First-principles data

ωB97X-D3(BJ) run on gaseous ZnCl(NEtMe)⁺, doublet, cation of: chloro(ethylmethylamido)zinc finished: Hirshfeld charge on the Zn atom = 0.66 e, Hirshfeld charge on the Cl atom = -0.20 e, Hirshfeld charge on the ethylmethylamido ligand = 0.54 e, Hirshfeld spin population on the Zn atom = 0.04, Hirshfeld spin population on the Cl atom = 0.00, Hirshfeld spin population on the ethylmethylamido ligand = 0.96
rev-vdW-DF2 run on isolated Ta atom on a suspended pristine 1H-NbS₂ monolayer, relaxed adsorbed position, 48 atoms per periodic cell of the sheet finished: work function (on the atom's side) = 5.41 eV
RPBE ΔSCF on r2SCAN+rVV10 geometries run on Ru(0001) slab with an ordered (2×2) overlayer of O adatoms in threefold hcp positions (¼ monolayer), Cl atom (bonded to H, and to Ru of the surface; donating an H bond to O) of intact adsorbed HCl, surface concentration Γ = 0.99 nm⁻² (remark: at best metastable, as a reacted form is lower) finished: core-level Cl 2p3/2 binding energy (from the Fermi level, calibrated to one measured line) = 200.35 eV
r2SCAN run on amorphous oxide with a metal composition of In:Ga:Zn = 1:2:1, O atom (bonded to 2 In, 1 Ga and 1 Zn; 3.50 Å from the defect) at an O vacancy holding one H (charge +1; as H on metal; the missing O was bonded to 2 In and 1 Ga; nearest metals In at 2.0 Å, In at 2.1 Å, Ga at 3.0 Å, In at 3.3 Å and Zn at 3.3 Å) (remark: not checked against measurements; a learned potential made the glass; without the cell's charged background, about 0.2 eV higher per unit of positive charge; with the core hole its sign may differ) finished: initial-state O 1s binding-energy shift (relative to its element's mean in the defect-free film) = 0.03 eV, initial-state O 1s binding-energy shift (relative to the same atom without the defect) = 0.02 eV
PBE0-D3(BJ)/SMD//B3LYP-D4 run on hydrolytic cleavage of the silicon–germanium bond of the SiGe model compound Si(GeH₃)(OH)₂-GeH₃ by H2O in an aqueous medium, associative route in pure H₂O, 3 explicit waters in addition to the reactants (remark: this method missed its lab check; in ωB97M-V/SMD it lies below a neighboring minimum, so is no barrier from that side) finished: Gibbs energy of the first transition state relative to the separated reactants (Si-O forms and H transfer, 25 °C) = 64.2 kJ/mol, Gibbs energy of the third transition state relative to the separated reactants (H transfer, 25 °C) = 41.6 kJ/mol
RPBE//rev-vdW-DF2 run on the reaction Al(iPr-amd)(C2H5)2* → Al(C2H5)2* + iPr-amd* on Al/Co-terminated CoAl(110), iPr-amd: N,N'-diisopropylacetamidinate (remark: the top lies below the separated reactants or products) finished: energy of the transition state relative to the gas-phase reactant = 1.31 eV
CCSD(T)//ωB97X-D3(BJ) run on gas-phase dissociative electron attachment e⁻ + LaMe3 → LaMe2⁻ + CH3 (remark: not checked against measurements) finished: thermochemical threshold energy at 0 K = 1.69 eV
r2SCAN+rVV10 on r2SCAN geometries run on interstitial Sb in a-SiN:H with 20 at.% H, charge q = +2, EF − E_VBM = Eg/2, mean of the per-cell minimum-energy sites (remark: not checked against measurements; the glass is a bond-switching model; the guest binds to a flaw of the glass in some cells) finished: solution energy (against bulk Sb) = 3.70 eV, solution energy (against a free Sb atom) = 0.91 eV